{"compound": "clean (111)B surface of InAs with 2×2 reconstruction", "system": "reaction AsH2C(CH3)3(g) → AsHC(CH3)3* + H* (dissociative adsorption) at two atoms of one trimer (bare As and bare As), periodic surface cell, 1.92 nm²", "method": "r2SCAN+rVV10", "TS distance between the two As atoms that become bonded [Å]": 2.85, "transition-state interatomic distance of the H–As bond made in the reaction [Å]": 1.56, "transition-state interatomic distance of the As–H bond broken in the reaction [Å]": 2.41, "lower bound on the imaginary vibrational wavenumber of the transition state [cm^-1]": 414}